First-principles data

At the r2SCAN on HSE06 geometries level, a vacancy of Si in zinc-blende SiGe (F-43m) (an ordered alloy, charge -2, spin 1, about C3v symmetry, nucleus: Si with 4 Ge at 2.40 to 2.41 Å, 6.22 Å from the atom with the most spin, mean of 6 alike) (remark: the ground state is unsure; the isotropic part lacks core polarization) shows an isotropic hyperfine interaction with the ²⁹Si nucleus of -6.13 MHz and a silicon-29 dipolar hyperfine coupling constant (A∥ − A_iso)/2 of -1.09 MHz.

According to r2SCAN+rVV10, polar orthorhombic (Pca21) HfO2 with Mg on 3.12% of the cation sites and compensating vacancies on 1.56% of the O sites (clamped to the polar phase's (001) plane at 0% biaxial strain, in its own lowest orientation, one quasi-random Hf31MgO63 cell) has a V per cation of 33.10 Å^3 and a mean in-plane stress (tensile positive) of 0.0 GPa.

According to ωB97M-V//ωB97X-D3(BJ), gaseous InMe2(NiPr2) (name: (diisopropylamido)dimethylindium) has a r_rms of the extra electron's orbital in the relaxed anion of 2.4 Å.

At the ωB97M-V//PBE0-D3(BJ) level, the gas-phase reaction Ga(OMe)3 + H2O → Ga(OH)(OMe)2 + MeOH (remark: not checked against measurements) shows an enthalpy change of the reaction at 298 K of -3.3 kJ/mol, a reaction Gibbs energy, ΔrG, at T = 298 K and p = 1 bar of -8 kJ/mol, a reaction Gibbs energy, ΔrG, at T = 500 K and p = 1 bar of -13 kJ/mol and a reaction Gibbs energy, ΔrG, at T = 700 K and p = 1 bar of -19 kJ/mol.

According to HISS + transition-state theory with a kT/h prefactor, a Si dangling bond with three Si back-bonds near the SiO2/Si0.75Ge0.25(001) interface, the Si0.75Ge0.25 strained to Si (0.8 Å into the Si0.75Ge0.25 from interface 2, total charge +1, reaction: Si-H + H in a bond of the channel → bare Si + H2) (remark: one path at one site in one model; the H2 is bound to the site; the same calculation in HSE06 missed its lab check) has a log10(k_rev/s⁻¹) with zero-point energy correction at 125 °C of 7.5 and a log10(k_rev/s⁻¹) with zero-point energy correction at 400 °C of 9.9.

At the transition-state theory on optB88-vdW//r2SCAN+rVV10 level, Mo(C6H6)2 adsorbed on a full inhibitor layer of acetylacetone (enol) (bound by Hacac → C5H7O2* + ½ H2; 3.3 per nm²), less one molecule per cell, on bare Mo(110) (1.54 nm² cell) (remark: not checked against measurements; a structure isn't fully relaxed; with estimated vibrations) shows an Arrhenius parameter Ea of molecular desorption at 250 °C of 0.81 eV, a common logarithm of k_des in s⁻¹ for the molecularly adsorbed species leaving intact at 150 °C of 6.7, a common logarithm of k_des in s⁻¹ for the molecularly adsorbed species leaving intact at 250 °C of 8.6 and a common logarithm of k_des in s⁻¹ for the molecularly adsorbed species leaving intact at 350 °C of 9.9.

At the PBEsol on HSE06 geometries level, the model's only Si atom bonded to three O and one H in the amorphous SiO2 in a stack of nitrided SiO2 layer on (110)-oriented Si (remark: atoms' shifts narrowly missed their lab check; one small model of the interface; the frozen core made Si's shifts 12% too large in test molecules; includes this model's interface dipole) shows an initial-state Si 2p binding-energy shift (relative to the mean line inside the Si) of 0.69 eV.

At the r2SCAN with semicore states level, an O atom (bonded to 2 Ga at 1.83 to 1.84 Å) in amorphous InGaZnO_x (In/Ga/Zn molar ratio 1/3/2) (quenched structure 3, no defects) (remark: such values missed their lab check; a learned potential made the glass) shows a C_Q(¹⁷O) of 4.43 MHz.

At the r2SCAN+rVV10 level, rearranged fluorinated rutile TiO2(110) with F at terminal and bridging sites, after HF adsorption to a coverage of 3.5 nm⁻² (periodic surface cell, 1.15 nm² in area) (remark: a rebuilt layer, which a real surface needn't reach; from a provisional projection; sensitive to the slab's thickness) shows a baseline mean ICOHP per surviving O–Ti back bond, prior to modification, surface O that goes on to bond 1 added H of -6.20 eV and a ⟨ICOHP⟩ of intact O–Ti backbonds, after modification, surface O with 1 added H of -4.07 eV.

At the PBEsol + Boltzmann transport with a constant mean free path level, MoCo2B4 (#71) (r2SCAN-optimized geometry with lattice parameters a < b < c) (remark: the same calculation in r2SCAN missed its lab check; a component's sign depends on the scattering that is assumed) shows a 295 K ordinary Hall coeff. (low field, B along a, − for electrons, + for holes) of -1.15 ×10⁻¹⁰ m³/C, an ordinary RH (B ∥ b, B → 0, 295 K) of -1.85 ×10⁻¹⁰ m³/C, a normal Hall coefficient at 295 K in a weak magnetic field parallel to c (negative for n-type conduction) of -1.09 ×10⁻¹⁰ m³/C and an ordinary Hall coefficient R0 in the weak-field limit at 295 K, averaged over directions (negative for electron-like carriers) of -1.36 ×10⁻¹⁰ m³/C.

At the ωB97X-D3(BJ) level, a gas-phase ligand-exchange intermediate (reactants ScBr3 + AlI3, products ScBr2I + AlBrI2) (on the singlet surface, new bonds made with the old ones still present) shows an aluminum–bromine distance for the bond that the reaction forms of 2.42 Å and a MBO of the Al–Br bond that forms in the reaction of 0.68.

According to optB88-vdW//rev-vdW-DF2, Sc(acac)3 adsorbed on Al/Sc-terminated Al3Sc(111) (acac: acetylacetonate) (remark: the same calculation in rev-vdW-DF2 missed its lab check) has a chemisorption or physisorption energy (negative if bound) of -3.14 eV and a formation energy referenced to solid Sc and gas-phase CH4, H2O and H2 of 6.28 eV.

At the r2SCAN level, a Zn atom (bonded to 4 O; 1.94 Å from the defect) at an O vacancy (charge +2; the missing O was bonded to 1 In, 1 Ga and 1 Zn; nearest metals Zn at 1.9 Å, In at 2.2 Å, Ga at 2.5 Å, Ga at 3.2 Å and Ga at 3.3 Å) in amorphous InGaZnO4 of low density (4.75 g/cm³) (remark: not checked against measurements; a learned potential made the glass; without the cell's charged background, about 0.2 eV higher per unit of positive charge; with the core hole its sign may differ) shows a Zn 1s binding energy shift in the initial-state approximation, relative to the Zn mean in the pristine film of 0.22 eV and an initial-state chemical shift of the Zn 1s XPS binding energy from the same atom's defect-free value of 0.78 eV.

At the r2SCAN + a Boltzmann size-effect model level, TiRe (#221) ((001) surface orientation, in-plane transport direction orthogonal to [100], no grain boundaries, purely diffuse surface scattering) (remark: not checked against measurements; its bulk resistivity comes from a calculation that missed its lab check) shows a resistivity of a 5 nm wide square wire at 295 K of 19.3 μΩ cm, a resistivity of a 10 nm wide square wire at 295 K of 12.8 μΩ cm and a resistivity of a 20 nm wide square wire at 295 K of 9.53 μΩ cm.

At the PBEsol level, the Σ67 (776)[1-10] symmetric tilt grain boundary in bcc Ta (remark: the same calculation in r2SCAN missed its lab check; may depend on the cell's size) shows a specific grain boundary energy of 1.488 J m-2.

At the rev-vdW-DF2//r2SCAN+rVV10 level, (0001)-oriented α-phase Al2O3 (initially adsorbate-free) with 2 Cl substituted per O removed, at 5.1 O removed per nm² (periodic surface cell, 1.37 nm² in area) (remark: a rebuilt layer, which a real surface needn't reach) shows a ΔV_vac relative to the unmodified surface, referenced to the bulk-like potential in the slab interior of 3.06 eV.

According to HSE06 ΔSCF on r2SCAN+rVV10 geometries, an O atom (bonded to 2 Si of the surface) of reacted RuO4 (split into O2Ru (on Si) and 2 × O (on Si)) on Si(100)-2×1 surface saturated with H–Si–Si–OH dimers, all oriented the same way within a row (0.85 nm⁻² coverage) (remark: its lab check passed, but had no case like this; other products may be lower) has an O 1s binding energy (referenced to the vacuum level of the adsorbate-free surface, calibrated to one measured line) of 535.56 eV.

At the CCSD(T)//ωB97X-D3(BJ) level, the gas-phase dissociation CFClI → CFI + Cl (remark: not checked against measurements) shows a ΔE_diss(0 K) of 2.62 eV.

At the r2SCAN with half a core hole level, the O atom (of those within 4 Å) whose 1s level changes most at an O vacancy (charge +2) in amorphous InGaZnO_x (In/Ga/Zn molar ratio 4/2/3) (remark: such values missed their lab check; a learned potential made the glass; some sites aren't minima in HSE06; some sites include a lasting rearrangement of the glass) shows an O K-edge onset (σ = 0.25 Mb, 1 eV broadening, calibrated to expt. ZnO peak, avg. of 16 sites) of 531.70 eV, a photon energy at which the O K-edge absorption cross-section rises to 0.25 Mb (lowest of 16 sites, 1 eV broadening, calibrated on the experimental ZnO peak) of 530.64 eV, a maximum O K-edge absorption onset over 16 sites (cross-section threshold 0.25 Mb, 1 eV broadening, calibrated to the measured ZnO peak) of 533.24 eV, a 1σ scatter of the O K-edge XAS onset over 16 sites of 0.81 eV, a site-averaged O K-edge XANES centroid (16 sites, range 528–548 eV, broadening 1 eV, aligned to the experimental ZnO peak) of 538.57 eV and a lowest O K-edge XAS centroid among 16 sites (528–548 eV window, 1 eV broadening, aligned to the experimental peak of ZnO) of 537.87 eV.

According to LDA, rock salt-type Al0.75Sc0.25N:Gd (4.17% of cations) (stress-free, Al34Sc12Gd2N48 SQS supercell, one configuration) (remark: not checked against measurements) has an a-axis lattice parameter of 4.188 Å.

At the B2GP-PLYP-D3(BJ)//ωB97X-D3(BJ) level, gaseous ReMe4 (name: tetramethylrhenium) shows a vertical ionization energy of 6.24 eV.

At the HSE06-D3(BJ)//r2SCAN+rVV10 level, the reaction Hf* + 4 F* + Sn(acac)2(g) → Hf vacancy + HfF3(acac)(g) + SnF(acac)(g) at a top Hf atom (originally bonded to 5 F and 1 O) on amorphous HfO2 with 6.7 F/nm² (periodic surface cell, 1.19 nm² in area) (remark: r2SCAN+rVV10 missed its lab check on which materials etch; one patch of a glass that a learned potential made; the surface is metastable, as it has a lower form) shows an overall reaction energy, normalized per atom removed of 3.46 eV.

According to optB88-vdW//rev-vdW-DF2, the step in which adsorbed H2O and adsorbed I react to give adsorbed HI and adsorbed OH on Ni(111) (remark: the same calculation in rev-vdW-DF2 missed its lab check) has an activation barrier with respect to the separately adsorbed reactants of 1.81 eV.

At the RPBE//rev-vdW-DF2 level, the surface reaction RhCl3(ads) + AlH2(ads) → AlH2Cl(ads) + RhCl2(ads) on Al/Rh-terminated RhAl(110) (remark: this method puts whole depositions too far uphill) shows a reaction energy at infinite separation of the adsorbed species of -1.79 eV.

According to optB88-vdW//rev-vdW-DF2, Ta(NH)F* → TaNF* + H* on the N-terminated ε-TaN(10-11) surface (remark: this method puts whole depositions too far uphill) has a reaction energy at infinite separation of the adsorbed species of -0.74 eV.

According to ωB97X-D3(BJ), the gas-phase oxidative addition Ru(dmbd)(CO)2 + SiH2Cl2 → Ru(SiH2Cl)(dmbd)Cl(CO)2 (dmbd: 2,3-dimethylbutadiene) has a q_Hirshfeld(Ru) in the first reactant of 0.30 e, a Si–Cl bond length (reacting bond, second reactant) of 2.04 Å, a MBO of the reacting Si–Cl bond in reactant 2 of 1.18 and a Si Hirshfeld charge (reactant 2) of 0.35 e.

At the r2SCAN+rVV10//rev-vdW-DF2 level, the reaction AlH2(N(CH3)2)* → AlH2* + N(CH3)2* on Al-terminated θ-CuAl2(001) (remark: this method puts whole depositions too far uphill) shows a reaction energy at infinite separation of the adsorbed species of 0.36 eV.

According to LAK with a full core hole on r2SCAN geometries, an O atom (neighbours Ga at 1.82 Å (which has 4 O), Ga at 1.89 Å (5 O), In at 2.09 Å (5 O); 2.66 Å from the defect) at an O vacancy (charge 0; the missing O was bonded to 1 In, 2 Ga and 1 Zn; nearest metals Ga at 1.6 Å, In at 1.7 Å, Ga at 2.5 Å, Zn at 2.6 Å and In at 3.8 Å) in amorphous InGaZnO_x (In/Ga/Zn molar ratio 1/2/1) (1 eV broadening, energies calibrated against the measured ZnO peak) (remark: not checked against measurements; a learned potential made the glass) has an O K-edge XANES peak height (absolute cross section, peak 1 of 3) of 0.97 Mb, an O K-edge XANES peak height (absolute cross section, 2nd of 3 peaks) of 0.71 Mb and an O K-edge XANES peak cross-section (peak 3 of 3) of 0.76 Mb.

According to harmonic transition-state theory on RPBE//rev-vdW-DF2, CH2N(CH2)CHCH* → CH2NCH2* + C2H2* on Ni-terminated δ-Ni2Si(100) (lattice parameters b < a < c) has a 200 °C forward rate constant, log10(k/s⁻¹) of 5.5, a 300 °C forward rate constant, log10(k/s⁻¹) of 7.0, a 400 °C forward rate constant, log10(k/s⁻¹) of 8.1 and a log₁₀(k_−1/s⁻¹), reverse step, per site with θ = 1 for each reacting adsorbate, T = 300 °C of 4.6.

According to r2SCAN, an O atom (bonded to 1 In and 2 Ga; 2.67 Å from the defect) at an O vacancy (charge 0; the missing O was bonded to 4 Ga; nearest metals Ga at 1.3 Å, Ga at 1.6 Å, Ga at 2.3 Å, Ga at 2.3 Å and Ga at 3.4 Å) in In-Ga-O in the amorphous phase (In:Ga at. ratio 1:5) (remark: such values missed their lab check; a learned potential made the glass) has a C_Q(¹⁷O) of 4.45 MHz and a quadrupolar asymmetry of 0.87.

According to LDA, La,Si-codoped polar orthorhombic (Pca2_1) ZrO2 with La on 12.5% and Si on 6.25% of the cation sites and compensating vacancies on 3.12% of the O sites (no applied stress, random alloy modelled by one Zr26La4Si2O62 SQS, single-domain, axis convention: 1 the longest axis, 3 parallel to P on the fluorite-referenced branch) (remark: not checked against measurements; the polar phase is strongly distorted; functionals disagree widely) has a piezoelectric strain coefficient d33 of -8.0 pm/V and an effective d33,f of a film clamped by its substrate, along c of -7.94 pm/V.

According to r2SCAN+rVV10//rev-vdW-DF2, c-[C(CHC)CCCHCH]* → CCHCHC(C)CHC* on Ru(0001) (remark: not checked against measurements) has a reaction energy at infinite separation of the adsorbed species of -0.90 eV.